Computed values

[GGA-PBEsol] VMnRuZn in F-43m (remark: doubtful): density of states N(E) averaged over approximately EF ± 0.4 eV = 0.709 states/eV per atom, spin polarization near the Fermi level = -65.75 %, maximum site-projected spin moment = 2.269 μB
[HSE06 hybrid DFT] Hf3Zr3Co4Si6 in Amm2, point defect Fe(Co) (site 2 of 2), 1 out of 12: density of states N(E) averaged over approximately EF ± 0.4 eV = 0.509 states/eV per atom
[HSE06 hybrid DFT] AgCu6 in I4/mmm, point defect Li(Ag), 1 out of 5: density of states N(E) averaged over approximately EF ± 0.4 eV = 0.229 states/eV per atom
[r2SCAN meta-GGA] Fr2AgF6 in Fm-3m, Hg substituting for Ag, 1 in 4 (remark: doubtful: a missing or small moment may come from starting with too little spin, or none): density of states N(E) averaged over approximately EF ± 0.4 eV = 0.604 states/eV per atom
[HSE12] Ca2La4As3N2 in I4/mmm, neutral point defect La(Ca), 33 atoms/cell: density of states N(E) averaged over approximately EF ± 0.4 eV = 0.196 states/eV per atom
[HSE06 hybrid DFT] PdNb2S6 in C2/m, neutral point defect v(Nb), 27 atoms/cell: density of states N(E) averaged over approximately EF ± 0.4 eV = 0.159 states/eV per atom
[HSE06 hybrid DFT] CaAg6Ga4 in P-6m2, point defect Au(Ag) (10-fold site), 1 out of 18: density of states N(E) averaged over approximately EF ± 0.4 eV = 0.309 states/eV per atom
[GGA-PBEsol] PdCuIn4 in I422, point defect Au(Pd), doped with 12.5% gold: density of states N(E) averaged over approximately EF ± 0.4 eV = 0.400 states/eV per atom
[TM] MgTaRuCo in F-43m: density of states N(E) averaged over approximately EF ± 0.4 eV = 0.265 states/eV per atom
[r2SCAN+D3(BJ)] BaCuO2 in P3121, neutral O vacancy, 36-atom cell: density of states N(E) averaged over approximately EF ± 0.4 eV = 0.504 states/eV per atom
[DFT-LDA] Cr4BiSe8 in R-3m, point defect Al(Cr) (site 1 of 2), 1 out of 8: density of states N(E) averaged over approximately EF ± 0.4 eV = 0.510 states/eV per atom, spin polarization near the Fermi level = 75.79 %, M_tot per cell = 19.15 μB, maximum site-projected spin moment = 2.933 μB
[DFT-LDA] VIr3 in Pm-3m, point defect Pd(V), 1 out of 8: density of states N(E) averaged over approximately EF ± 0.4 eV = 0.762 states/eV per atom
[GGA-PBEsol] NbIn in I4/mmm: density of states N(E) averaged over approximately EF ± 0.4 eV = 0.628 states/eV per atom
[vdW-DF-C09] RuRh4 in C2/m, neutral point defect O(i), 30 atoms/cell: density of states N(E) averaged over approximately EF ± 0.4 eV = 1.186 states/eV per atom
[GGA-PBEsol] B1 indium(III) arsenide, point defect P(As), 1 out of 16: density of states N(E) averaged over approximately EF ± 0.4 eV = 0.551 states/eV per atom
[HSE06 hybrid DFT] Ca2Pd2Si in Fdd2: density of states N(E) averaged over approximately EF ± 0.4 eV = 0.267 states/eV per atom